First-principles data

r2SCAN+rVV10 gives the polar Pca2₁ phase of HfO$_2$ with 6.25 cat.% Sr and compensating vacancies on 3.12% of O sites (mechanically free, single Hf$_{30}$Sr$_2$O$_{62}$ SQS, monodomain, long axis as 1, polarization as 3, sign of P taken from the fluorite reference) (remark: not checked against measurements) a piezoelectric constant d33 of -2.3 pm/V, a piezoelectric constant d31 of -1.7 pm/V, a piezoelectric constant d32 of -3.2 pm/V, a piezoelectric constant d15 of -3.5 pm/V, a piezoelectric constant d24 of 5.0 pm/V and a piezoelectric constant d33,f of a clamped film (along c) of -3.87 pm/V.
r²SCAN gives polar orthorhombic (Pca21) HfO2 with Zr on 25% of the cation sites, with the dopants filling adjacent cation planes in turn, normal to the polar phase's c axis (stress-free, Hf24Zr8O64 cell, single domain, axis 1 the long one and 3 along the polarization as counted from fluorite) (remark: not checked against measurements) a piezoelectric constant d33 of -1.7 pm/V, a piezoelectric constant d31 of -3.6 pm/V, a piezoelectric constant d32 of -2.0 pm/V, a piezoelectric constant d15 of -3.2 pm/V, a piezoelectric constant d24 of 7.0 pm/V and a piezoelectric constant d33,f of a clamped film (along c) of -3.27 pm/V.